Calculated properties

PBE+D3(BJ) run on Sn2S2SeTe (P3m1) finished: enthalpy of formation = -0.33 eV atom⁻¹
GGA-PBE run on SrPbTiSnSe6 (F-43m, no. 216) finished: theoretical density = 5.580 g/cm³, nearest-neighbor distance averaged over all atoms = 2.760 Å, a = 10.36 Å, avg. NN distance at the Se site (2 neighbors) = 2.591 Å
GFN1-xTB (tight binding) run on GeSi2 (C2/m, no. 12), +3% biaxial strain in the (001) plane finished: V/N = 23.6 Å³/atom
GGA-PBE run on ZnCdPb4O6 (Cm) finished: enthalpy of formation = -1.04 eV atom⁻¹